At the G0W0@r²SCAN (with r²SCAN's spin-orbit coupling added) level, SiTe4Zn2 (I-4) shows a computed minimum direct gap minus fundamental gap from G0W0 with spin-orbit coupling of 0.15 eV. According to DFT (r2SCAN), C2LaNi (Amm2) has a modulus of rigidity of 83 GPa and a Young's modulus of 207 GPa. According to DFT (r2SCAN), Ir2MgY2 (Immm) has an average energy of a set of vacancies of 1.98 eV. At the hybrid DFT (HSE06) level, Br2Er2O5Ra3 (I4/mmm) (remark: 4f levels left out) shows a computed energy band gap of 5.23 eV.